At the r2SCAN+rVV10 level, the (102) surface of La2RuTl in P4/mmm shows a WF of 2.95 eV.
At the PBE level, Pd(100)|MgO|NiO|MgO at −0.6% strain shows an electronic work function φ of 3.42 eV, an ordering energy ΔE of 135 meV, a film force per unit width of -23.0 N/m and a work of separation W_sep of 1.03 J/m2.
According to PBEsol, Si: silicon with 1 B and 2 Zn added, and 1 Si removed, in charge state +1, structure 293b6c has an energy referenced to the starting point of -2.54 eV.
At the r2SCAN+rVV10 level, Ba2 Pd1 in Fm-3m (along: 1 0 0) shows an ideal strength in tension of 10.2 GPa and an ε at σ_max in tension of 36 %.
According to PBEsol, HfO2: the (−111) surface of monoclinic HfO2 with 4 H added and 1 O removed, structure 6f7a7d has an energy referenced to the starting point of 0.73 eV.
According to r2SCAN meta-GGA, Al9 Ba1 Os2 in P6/mmm has a magnetic moment per atom of 0.00 μB/atom.
At the r2SCAN meta-GGA level, K2 S3 Si1 in C2/m shows a volume per atom of 27.3 Å³ per atom.
At the r2SCAN meta-GGA level, BaRh2Si2 in I4/mmm shows a density of 6.43 g cm⁻³, a ΔE vs. competing phases of 20 meV per atom, an E_coh of 5.39 eV atom⁻¹ and a DOS(EF) of 0.23 per eV per atom.
At the r2SCAN meta-GGA level, Dy1 S3 Sc1 in Pnma shows a bulk modulus B0 of 82 GPa.
At the r2SCAN+rVV10 level, Br1 Gd1 H1 in R-3m shows a largest atomic magnetic moment of 6.90 Bohr magnetons, a net magnetization of 0.00 T, a magnitude of the spin polarisation P at the Fermi energy of 0.0 % and an energy gain of the FM state over the most stable alternative spin configuration of -30 meV per magnetic atom.
At the r2SCAN meta-GGA level, F6 Rb2 Th1 in P-62m shows an enthalpy of formation of -3.88 eV atom⁻¹.
At the r2SCAN+rVV10 level, the (001) O6 Pb1 Sn1 Ti2 surface in P-1 shows an ionization energy of 5.49 eV.